Crystal & Space group & Theory & Result \\
\hline
TiSnSe3 & P21/m & r²SCAN+rVV10 & E_exf 18.9 meV/Å²; exfoliation energy 50 meV/atom; E_exf (lower-energy stacking) 19.9 meV/Å²; single-layer electronic density of states at the Fermi energy 0.17 per eV per atom; single-layer band overlap 0.42 eV \\
ordered Mg0.4Zn0.6Se0.2S0.8 & I-4m2 & r²SCAN with HSE06 band edges & Fermi-level limit for hole doping measured upward from the top of the valence band 0.08 eV; n-type pinning energy below the conduction band minimum 0.08 eV \\